Simulation summary

1. Pb3In2O5Se (P4/mmm): SCAN0 (remark: doubtful: the step to a band edge, which was taken from another method's bands, may not hold here) calculated band gap 1.74 eV
2. Pt2Si (P-62m): r2SCAN meta-GGA calculated band gap 0.00 eV
3. Hf₄CrN₄ (I4/m), on the lattice of Hf4TiN4: BLYP density of states within about 0.2 eV of the Fermi energy 0.375 states/eV per atom, spin polarization ratio near the Fermi energy -16.73 %, largest local magnetic moment (spin contribution) 1.219 μB
4. Mg₂Zn₃SSe₄ (R3m): HSE06 hybrid DFT cell volume per atom 23.7 Å3/atom